Simulation summary

* NiAl in Pm-3m, free-standing [111] NW (diameter 1.92 nm), 122 atoms per repeat, as Al61Ni61, 300 K, current along the wire: RPBE on rescaled r²SCAN geometries (remark: not checked against measurements) ballistic Landauer conductance at μ − E_F = -0.2 eV 27.1 G₀, ballistic Landauer conductance at μ − E_F = -0.1 eV 24.6 G₀, ballistic Landauer conductance at μ − E_F = +0.1 eV 31.1 G₀, ballistic Landauer conductance at μ − E_F = +0.2 eV 30.4 G₀
* TaN in Fm-3m, free-standing [100] NW (diameter 0.61 nm), 12 atoms per repeat, as Ta6N6, 300 K, current along the wire: RPBE on rescaled r²SCAN geometries (remark: not checked against measurements; partly reconstructed from the ideal cut) ballistic Landauer conductance at μ − E_F = -0.2 eV 5.59 G₀, ballistic Landauer conductance at μ − E_F = -0.1 eV 5.19 G₀, ballistic Landauer conductance at μ − E_F = +0.1 eV 5.18 G₀, ballistic Landauer conductance at μ − E_F = +0.2 eV 5.01 G₀
* Al3Hf in I4/mmm, free-standing [110] NW (diameter 0.48 nm), D022 structure, 6 atoms per repeat, as Al4Hf2, 300 K, current along the wire: DFT (r2SCAN) (remark: not checked against measurements; partly reconstructed from the ideal cut; magnetic here, unlike the bulk, perhaps spuriously; another spin state competes) ballistic Landauer conductance at μ − E_F = -0.2 eV 1.08 G₀, ballistic Landauer conductance at μ − E_F = -0.1 eV 1.32 G₀, ballistic Landauer conductance at μ − E_F = +0.1 eV 1.63 G₀, ballistic Landauer conductance at μ − E_F = +0.2 eV 1.83 G₀
* TaP in I4_1md, free-standing [100] NW (diameter 1.7 nm), 48 atoms per repeat, as Ta24P24, 300 K, current along the wire: DFT (r2SCAN) (remark: not checked against measurements; magnetic here, unlike the bulk, perhaps spuriously) Sharvin conductance 5.97 G₀, ballistic conductance per unit cross-sectional area 0.203 ×10¹⁵ S/m², per-area ballistic conductance ratio (G/A)/(G/A)_bulk 3.98, conductivity normalised by its bulk value at the same constant τ 1.57, relative contribution of the majority spin channel to the total ballistic conductance 54 %
* Nb in Im-3m, free-standing [100] NW (diameter 0.46 nm), 3 atoms per repeat, 300 K, current along the wire: DFT (r2SCAN) (remark: not checked against measurements; magnetic here, unlike the bulk, perhaps spuriously; functionals differ widely on its moments; another spin state competes) ballistic Landauer conductance at μ − E_F = -0.2 eV 3.74 G₀, ballistic Landauer conductance at μ − E_F = -0.1 eV 2.80 G₀, ballistic Landauer conductance at μ − E_F = +0.1 eV 2.06 G₀, ballistic Landauer conductance at μ − E_F = +0.2 eV 2.26 G₀
* Pt2Al3 in P-3m1, free-standing [0001] NW (diameter 0.81 nm), 17 atoms per repeat, as Al10Pt7, 300 K, current along the wire: RPBE on rescaled r²SCAN geometries (remark: not checked against measurements) ballistic Landauer conductance at μ − E_F = -0.2 eV 3.66 G₀, ballistic Landauer conductance at μ − E_F = -0.1 eV 2.86 G₀, ballistic Landauer conductance at μ − E_F = +0.1 eV 6.25 G₀, ballistic Landauer conductance at μ − E_F = +0.2 eV 5.99 G₀
* Ti in P63/mmc, free-standing 0.79 nm diameter [0001] nanowire, 13 atoms per repeat, 300 K, current along the wire: RPBE on rescaled r²SCAN geometries (remark: not checked against measurements; partly reconstructed from the ideal cut; a lower magnetic state may have been missed) Sharvin conductance 2.60 G₀, ballistic conductance per unit cross-sectional area 0.406 ×10¹⁵ S/m², per-area ballistic conductance ratio (G/A)/(G/A)_bulk 0.589, conductivity normalised by its bulk value at the same constant τ 0.440, relative contribution of the majority spin channel to the total ballistic conductance 59 %
* AuAl2 in Fm-3m, free-standing 0.47 nm diameter [110] nanowire, 4 atoms per repeat, as Al3Au, 300 K, current along the wire: PBEsol on rescaled r²SCAN geometries (remark: not checked against measurements; partly reconstructed from the ideal cut) Sharvin conductance 3.01 G₀, ballistic conductance per unit cross-sectional area 1.37 ×10¹⁵ S/m², per-area ballistic conductance ratio (G/A)/(G/A)_bulk 1.92, conductivity normalised by its bulk value at the same constant τ 1.74
* Ta in Im-3m, free-standing [111] NW (diameter 1.97 nm), 48 atoms per repeat, 300 K, current along the wire: DFT (r2SCAN) (remark: not checked against measurements; its moments are unsure; another spin state competes; the k-mesh may miscount a channel) Sharvin conductance 25.9 G₀, ballistic conductance per unit cross-sectional area 0.661 ×10¹⁵ S/m², per-area ballistic conductance ratio (G/A)/(G/A)_bulk 0.388, conductivity normalised by its bulk value at the same constant τ 0.189
* Ni2Si in Pnma, free-standing [100] NW (diameter 0.81 nm), 24 atoms per repeat, as Ni16Si8, 300 K, current along the wire: DFT (r2SCAN) (remark: not checked against measurements; partly reconstructed from the ideal cut; very sensitive to the Fermi level) Sharvin conductance 2.33 G₀, ballistic conductance per unit cross-sectional area 0.349 ×10¹⁵ S/m², per-area ballistic conductance ratio (G/A)/(G/A)_bulk 0.513, conductivity normalised by its bulk value at the same constant τ 0.320
* TaAs in I4_1md, free-standing [100] NW (diameter 1.86 nm), 54 atoms per repeat, as Ta27As27, 300 K, current along the wire: RPBE on rescaled r²SCAN geometries (remark: not checked against measurements; partly reconstructed from the ideal cut) Sharvin conductance 7.05 G₀, ballistic conductance per unit cross-sectional area 0.197 ×10¹⁵ S/m², per-area ballistic conductance ratio (G/A)/(G/A)_bulk 4.86, conductivity normalised by its bulk value at the same constant τ 1.96, relative contribution of the majority spin channel to the total ballistic conductance 58 %
* NbP in I4_1md, free-standing [110] NW (diameter 1.58 nm), 58 atoms per repeat, as Nb29P29, 300 K, current along the wire: RPBE on rescaled r²SCAN geometries (remark: not checked against measurements; partly reconstructed from the ideal cut; functionals differ widely on its moments) Sharvin conductance 5.20 G₀, ballistic conductance per unit cross-sectional area 0.203 ×10¹⁵ S/m², per-area ballistic conductance ratio (G/A)/(G/A)_bulk 2.96, conductivity normalised by its bulk value at the same constant τ 0.986, relative contribution of the majority spin channel to the total ballistic conductance 59 %
* Pd2Si in P-62m, free-standing [2-1-10] NW (diameter 0.96 nm), 33 atoms per repeat, as Pd22Si11, 300 K, current along the wire: PBEsol + non-self-consistent spin-orbit coupling on rescaled r²SCAN geometries (remark: not checked against measurements; partly reconstructed from the ideal cut) Sharvin conductance 2.80 G₀, ballistic conductance per unit cross-sectional area 0.304 ×10¹⁵ S/m², per-area ballistic conductance ratio (G/A)/(G/A)_bulk 0.871, conductivity normalised by its bulk value at the same constant τ 0.274
* TaSi2 in P6_222, free-standing [2-1-10] NW (diameter 1.18 nm), 36 atoms per repeat, as Ta12Si24, 300 K, current along the wire: PBEsol on rescaled r²SCAN geometries (remark: not checked against measurements; partly reconstructed from the ideal cut) ballistic Landauer conductance at μ − E_F = -0.2 eV 3.34 G₀, ballistic Landauer conductance at μ − E_F = -0.1 eV 3.21 G₀, ballistic Landauer conductance at μ − E_F = +0.1 eV 2.61 G₀, ballistic Landauer conductance at μ − E_F = +0.2 eV 2.26 G₀
* Cu2Al3 in P-3m1, free-standing [0001] NW (diameter 1.22 nm), 40 atoms per repeat, as Al24Cu16, 300 K, current along the wire: DFT (r2SCAN) (remark: not checked against measurements) ballistic Landauer conductance at μ − E_F = -0.2 eV 6.78 G₀, ballistic Landauer conductance at μ − E_F = -0.1 eV 6.42 G₀, ballistic Landauer conductance at μ − E_F = +0.1 eV 3.89 G₀, ballistic Landauer conductance at μ − E_F = +0.2 eV 6.30 G₀
* MoP in P-6m2, free-standing [10-10] NW (diameter 1.66 nm), 84 atoms per repeat, as Mo42P42, 300 K, current along the wire: RPBE on rescaled r²SCAN geometries (remark: not checked against measurements; functionals differ widely on its moments) ballistic Landauer conductance at μ − E_F = -0.2 eV 6.51 G₀, ballistic Landauer conductance at μ − E_F = -0.1 eV 5.80 G₀, ballistic Landauer conductance at μ − E_F = +0.1 eV 4.03 G₀, ballistic Landauer conductance at μ − E_F = +0.2 eV 3.26 G₀
* HfSi2 in Cmcm, free-standing [001] NW (diameter 1.3 nm), 30 atoms per repeat, as Hf10Si20, 300 K, current along the wire: DFT (r2SCAN) (remark: not checked against measurements) ballistic Landauer conductance at μ − E_F = -0.2 eV 4.95 G₀, ballistic Landauer conductance at μ − E_F = -0.1 eV 4.29 G₀, ballistic Landauer conductance at μ − E_F = +0.1 eV 5.94 G₀, ballistic Landauer conductance at μ − E_F = +0.2 eV 8.03 G₀
* HfN in Fm-3m, free-standing [111] NW (diameter 0.61 nm), 20 atoms per repeat, as Hf10N10, 300 K, current along the wire: RPBE on rescaled r²SCAN geometries (remark: not checked against measurements; partly reconstructed from the ideal cut; another spin state competes) ballistic Landauer conductance at μ − E_F = -0.2 eV 0.318 G₀, ballistic Landauer conductance at μ − E_F = -0.1 eV 0.255 G₀, ballistic Landauer conductance at μ − E_F = +0.1 eV 0.407 G₀, ballistic Landauer conductance at μ − E_F = +0.2 eV 0.689 G₀
* W2N in I4_1/amd, free-standing [110] NW (diameter 0.55 nm), 12 atoms per repeat, as W8N4, 300 K, current along the wire: RPBE on rescaled r²SCAN geometries (remark: not checked against measurements; partly reconstructed from the ideal cut; functionals differ widely on its moments; its moments gain little, and may vanish with more k-points; gapped, so only thermal carriers conduct and the value is very unsure) Sharvin conductance 0.360 G₀, ballistic conductance per unit cross-sectional area 0.115 ×10¹⁵ S/m², per-area ballistic conductance ratio (G/A)/(G/A)_bulk 0.132, conductivity normalised by its bulk value at the same constant τ 0.0217, fraction of the ballistic conductance carried by the more conductive spin channel 66 %
* ZrSi2 in Cmcm, free-standing [100] NW (diameter 1.32 nm), 30 atoms per repeat, as Zr10Si20, 300 K, current along the wire: PBEsol + non-self-consistent spin-orbit coupling on rescaled r²SCAN geometries (remark: not checked against measurements; partly reconstructed from the ideal cut) ballistic Landauer conductance at μ − E_F = -0.2 eV 4.85 G₀, ballistic Landauer conductance at μ − E_F = -0.1 eV 3.36 G₀, ballistic Landauer conductance at μ − E_F = +0.1 eV 4.91 G₀, ballistic Landauer conductance at μ − E_F = +0.2 eV 5.74 G₀
* Pt2Si in I4/mmm, free-standing [100] NW (diameter 0.77 nm), 12 atoms per repeat, as Pt8Si4, 300 K, current along the wire: DFT (r2SCAN) (remark: not checked against measurements) Sharvin conductance 2.03 G₀, ballistic conductance per unit cross-sectional area 0.334 ×10¹⁵ S/m², per-area ballistic conductance ratio (G/A)/(G/A)_bulk 0.673, conductivity normalised by its bulk value at the same constant τ 0.112
* Al3Ti in I4/mmm, free-standing [110] NW (diameter 1.33 nm), D022 structure, 48 atoms per repeat, as Al36Ti12, 300 K, current along the wire: DFT (r2SCAN) (remark: not checked against measurements; magnetic here, unlike the bulk, perhaps spuriously) Sharvin conductance 4.81 G₀, ballistic conductance per unit cross-sectional area 0.269 ×10¹⁵ S/m², per-area ballistic conductance ratio (G/A)/(G/A)_bulk 0.544, conductivity normalised by its bulk value at the same constant τ 0.193, relative contribution of the majority spin channel to the total ballistic conductance 48 %
* Ni2Al3 in P-3m1, free-standing [10-10] NW (diameter 0.74 nm), 22 atoms per repeat, as Al14Ni8, 300 K, current along the wire: DFT (r2SCAN) (remark: not checked against measurements; partly reconstructed from the ideal cut; a lower structure may have been missed) ballistic Landauer conductance at μ − E_F = -0.2 eV 3.35 G₀, ballistic Landauer conductance at μ − E_F = -0.1 eV 1.94 G₀, ballistic Landauer conductance at μ − E_F = +0.1 eV 2.11 G₀, ballistic Landauer conductance at μ − E_F = +0.2 eV 2.98 G₀
* PdSi in Pnma, free-standing [010] NW (diameter 0.57 nm), 6 atoms per repeat, as Pd3Si3, 300 K, current along the wire: DFT (r2SCAN) (remark: not checked against measurements) ballistic Landauer conductance at μ − E_F = -0.2 eV 2.42 G₀, ballistic Landauer conductance at μ − E_F = -0.1 eV 1.89 G₀, ballistic Landauer conductance at μ − E_F = +0.1 eV 2.61 G₀, ballistic Landauer conductance at μ − E_F = +0.2 eV 3.03 G₀
* TaC in Fm-3m, free-standing [100] NW (diameter 0.44 nm), 6 atoms per repeat, as Ta3C3, 300 K, current along the wire: PBEsol + non-self-consistent spin-orbit coupling on rescaled r²SCAN geometries (remark: not checked against measurements; very sensitive to the Fermi level) ballistic Landauer conductance at μ − E_F = -0.2 eV 1.00 G₀, ballistic Landauer conductance at μ − E_F = -0.1 eV 1.00 G₀, ballistic Landauer conductance at μ − E_F = +0.1 eV 1.93 G₀, ballistic Landauer conductance at μ − E_F = +0.2 eV 2.73 G₀
* ZrN in Fm-3m, free-standing [110] NW (diameter 1.07 nm), 24 atoms per repeat, as Zr12N12, 300 K, current along the wire: DFT (r2SCAN) (remark: not checked against measurements; magnetic here, unlike the bulk, perhaps spuriously) Sharvin conductance 4.97 G₀, ballistic conductance per unit cross-sectional area 0.432 ×10¹⁵ S/m², per-area ballistic conductance ratio (G/A)/(G/A)_bulk 0.383, conductivity normalised by its bulk value at the same constant τ 0.195, relative contribution of the majority spin channel to the total ballistic conductance 47 %
* PtAl2 in Fm-3m, free-standing [110] NW (diameter 0.76 nm), 11 atoms per repeat, as Al7Pt4, 300 K, current along the wire: PBEsol + non-self-consistent spin-orbit coupling on rescaled r²SCAN geometries (remark: not checked against measurements; run without spin, though it may be magnetic) Sharvin conductance 3.07 G₀, ballistic conductance per unit cross-sectional area 0.529 ×10¹⁵ S/m², per-area ballistic conductance ratio (G/A)/(G/A)_bulk 0.617, conductivity normalised by its bulk value at the same constant τ 0.291
* Pd2Al3 in P-3m1, free-standing [10-10] NW (diameter 0.44 nm), 7 atoms per repeat, as Al4Pd3, 300 K, current along the wire: PBEsol on rescaled r²SCAN geometries (remark: not checked against measurements; partly reconstructed from the ideal cut; run without spin, though it may be magnetic) Sharvin conductance 1.63 G₀, ballistic conductance per unit cross-sectional area 0.835 ×10¹⁵ S/m², per-area ballistic conductance ratio (G/A)/(G/A)_bulk 1.47, conductivity normalised by its bulk value at the same constant τ 1.26
* WSi2 in I4/mmm, free-standing [110] NW (diameter 2 nm), 106 atoms per repeat, as W36Si70, 300 K, current along the wire: RPBE on rescaled r²SCAN geometries (remark: not checked against measurements) ballistic Landauer conductance at μ − E_F = -0.2 eV 7.88 G₀, ballistic Landauer conductance at μ − E_F = -0.1 eV 7.33 G₀, ballistic Landauer conductance at μ − E_F = +0.1 eV 11.4 G₀, ballistic Landauer conductance at μ − E_F = +0.2 eV 11.5 G₀
* Al3Zr in I4/mmm, free-standing [110] NW (diameter 1.36 nm), D023 structure, 48 atoms per repeat, as Al36Zr12, 300 K, current along the wire: DFT (r2SCAN) (remark: not checked against measurements; magnetic here, unlike the bulk, perhaps spuriously; functionals differ widely on its moments; its moments gain little, and may vanish with more k-points) Sharvin conductance 5.63 G₀, ballistic conductance per unit cross-sectional area 0.299 ×10¹⁵ S/m², per-area ballistic conductance ratio (G/A)/(G/A)_bulk 0.696, conductivity normalised by its bulk value at the same constant τ 0.283, relative contribution of the majority spin channel to the total ballistic conductance 60 %
* Ta2Si in I4/mcm, free-standing 0.83 nm diameter [100] nanowire, 21 atoms per repeat, as Ta14Si7, 300 K, current along the wire: PBEsol on rescaled r²SCAN geometries (remark: not checked against measurements; functionals differ widely on its moments) Sharvin conductance 1.97 G₀, ballistic conductance per unit cross-sectional area 0.282 ×10¹⁵ S/m², per-area ballistic conductance ratio (G/A)/(G/A)_bulk 0.714, conductivity normalised by its bulk value at the same constant τ 0.492
* NbSi2 in P6222, free-standing 1.01 nm diameter [0001] nanowire, 36 atoms per repeat, as Nb12Si24, 300 K, current along the wire: PBEsol on rescaled r²SCAN geometries (remark: not checked against measurements; partly reconstructed from the ideal cut; functionals differ widely on its moments; its moments gain little, and may vanish with more k-points) ballistic Landauer conductance at μ − E_F = -0.2 eV 2.85 G₀, ballistic Landauer conductance at μ − E_F = -0.1 eV 2.50 G₀, ballistic Landauer conductance at μ − E_F = +0.1 eV 3.68 G₀, ballistic Landauer conductance at μ − E_F = +0.2 eV 3.25 G₀